Simulation summary

According to r2SCAN+U, MoBO3 [P6_322] has a r2SCAN+U BTE phonon MFP at 50% thermal conductivity accumulation at room temperature of 74.6 nm and a Γ_4ph/Γ_total of heat-carrying phonons at room temperature (r2SCAN+U, BTE) of 3.2 %.
According to r2SCAN+U, Na4NpO5 [I4/m] has a r2SCAN+U BTE phonon MFP at 50% thermal conductivity accumulation at room temperature of 52.2 nm and a Γ_4ph/Γ_total of heat-carrying phonons at room temperature (r2SCAN+U, BTE) of 14.0 %.
At the r2SCAN+U level, Ta2V4O9 [P-1] shows a r2SCAN+U BTE phonon MFP at 50% thermal conductivity accumulation at room temperature of 82.2 nm, a Γ_4ph/Γ_total of heat-carrying phonons at room temperature (r2SCAN+U, BTE) of 3.5 % and a proportion of r2SCAN+U κ_lat remaining with grain-boundary scattering in 50 nm grains at room temperature of 43 %.